How well do first-principles methods describe CsMnCl3 (Pm-3m)?

Lattice constant a
- calculated, DFT-r2SCAN: 5.097 Å
- calculated, DFT-PBEsol: 5.006 Å
- calculated, DFT-HSE06: 5.133 Å
- expt.: 5.111 Å (CsMnCl3 III (cubic perovskite), high-pressure form)